DFT results

| Compound | Space group | Method | Remark | Result |
|---|---|---|---|---|
| PbCoRuO6 | No. 163 | DFT-r2SCAN | - | D_calc 7.139 g/cm^3; mean nearest-neighbor separation 1.926 Å; a 5.045 Å; unit-cell parameter c 9.774 Å |
| In5FeY | No. 123 | DFT-r2SCAN | not the ground state | D_calc 7.442 g/cm^3; mean nearest-neighbor separation 2.886 Å; a 4.599 Å; unit-cell parameter c 7.583 Å; average of the 8 shortest interatomic distances from the Fe site 2.739 Å |